crystal & space group & method & calculated lowest direct energy gap at the G0W0 level including spin–orbit interaction [eV] & calculated offset of the smallest direct gap above the band gap in G0W0 with SOC [eV] \\
\hline
tetragonal CsGaI₄ & I4̄ & G0W0 from r²SCAN (with r²SCAN's spin-orbit coupling added) & 4.82 & 0.39 \\